{"compound": "Co2C", "space_group": "Pnnm", "system": "(001) surface, 4.3 Å film", "method": "PET-OMat-S (machine-learned potential)", "surface energy [J/m²]": 2.50}